At the r2SCAN meta-GGA level, CaScOsO6 in P-31c shows a modulus of the scandium nuclear quadrupole coupling e²Qq/h of 8.13 MHz, a highest NQR transition frequency for Sc of 1.74 MHz, an electric field gradient V_zz at O of 3.25 ×10²¹ V/m², an EFG asymmetry parameter η at the O site of 0.72, a modulus of the oxygen nuclear quadrupole coupling e²Qq/h of 2.01 MHz and a highest NQR transition frequency for O of 0.558 MHz.